BaSrPtGe (R3m), Al substituting for Ge (Al_Ge), 1/7 substitution by r2SCAN meta-GGA (remark: doubtful: the k-mesh, or the interpolation on it, may be too coarse) → a-axis lattice constant 4.439 angstrom, lattice constant c 25.62 angstrom, average of the 3 shortest interatomic distances from the doping site 2.488 angstrom, change in cell volume per atom -0.536 %
tetragonal Rh₂CoSb, (100) facet, 5.9 Å thick layer by PBEsol+DMFT → largest long-lived d-shell local moment in the paramagnetic state 1.876 Bohr magnetons, largest unscreened (instantaneous) d-shell local moment 1.975 Bohr magnetons